We ran r²SCAN on the low-temperature monoclinic BaBiO3 (11-3) surface in P2_1/c and found that its surface formation energy is 0.68 J/m2.
When the (10-1) surface of Ba2SiSe2S2 in P21/m is calculated with r²SCAN, the surface formation energy is 0.26 J/m2.
We ran r²SCAN on the (12-2) surface of TiNi6Zn5 in P2/m (no spin) and found that its surface formation energy is 1.96 J/m2.
When the (013) face of vanadium ruthenium germanide (V2RuGe) in Ama2 is calculated with r²SCAN, the surface formation energy is 2.43 J/m2.